r2SCAN+rVV10 run on cubic HgIn2Se4 (mercury indium selenide) (space group Fd-3m) finished: net spin moment = 0.00 Bohr magnetons per atom
r2SCAN+rVV10 run on orthorhombic AgC4N3 (silver tricyanomethanide) (space group Ima2) finished: net spin moment = 0.00 Bohr magnetons per atom
PBEsol run on CdGa2O4 (space group R3m) finished: net spin moment = 0.00 Bohr magnetons per atom
r2SCAN run on rhombohedral O3SbSr (space group R-3) finished: net spin moment = 0.00 Bohr magnetons per atom
r2SCAN+rVV10 run on orthorhombic BiScTe3 (space group Pnma) finished: net spin moment = 0.00 Bohr magnetons per atom
PBEsol run on Ni2GaAs (space group Pmn21) finished: net spin moment = 0.00 Bohr magnetons per atom
r2SCAN+rVV10 run on monoclinic AgCs2NbTe4 (space group C2) finished: net spin moment = 0.00 Bohr magnetons per atom
r2SCAN run on monoclinic AlMg2Na2O12P3 (space group C2) finished: net spin moment = 0.00 Bohr magnetons per atom
r2SCAN+rVV10 run on trigonal Ag2CdMg2Te4 (space group P-3m1) finished: net spin moment = 0.00 Bohr magnetons per atom
HSE06+D3 run on tetragonal silicon disulfide (space group I-42d) finished: net spin moment = 0.00 Bohr magnetons per atom
HSE06 run on orthorhombic HgTe3Zn2 (space group Imm2) finished: net spin moment = 0.00 Bohr magnetons per atom
r2SCAN+rVV10 run on monoclinic Sn3Te6Y2 (space group C2/m) finished: net spin moment = 0.00 Bohr magnetons per atom
r2SCAN+rVV10 run on monoclinic Ag3Ge3P6SiSn (space group Cm) finished: net spin moment = 0.00 Bohr magnetons per atom
r2SCAN run on rhombohedral BaLa2O8Si2 (space group R-3) finished: net spin moment = 0.00 Bohr magnetons per atom
HSE06+D3 run on trigonal Bi2Se5Sn2 (space group P-3m1) finished: net spin moment = 0.00 Bohr magnetons per atom
r2SCAN run on orthorhombic O4TiV (space group Aem2) (remark: the magnetic order is undecided) finished: net spin moment = 0.17 Bohr magnetons per atom